Calculated properties

According to optB88-vdW//rev-vdW-DF2, the reaction Mo(CH2CHCH2)Cp(CO)2* → Mo(cyclo[CCHCHCHCH])(CH2CHCH2)(CO)2* + H* on Mo(110) precovered with 1.7 (Cp) per nm² (cell cross-section 1.75 nm^2) (remark: the same calculation in rev-vdW-DF2 missed its lab check on clean surfaces' barriers) has a TS energy vs. gas-phase reactant of -3.48 eV and a ΔE_TS relative to the clean surface (gas-phase reference for both) of 0.32 eV.

According to RPBE//rev-vdW-DF2, the reaction RuCp2* → Ru(cyclo[CCHCHCHCH])(Cp)* + H* on Ru(0001) has a TS energy vs. gas-phase reactant of 0.73 eV.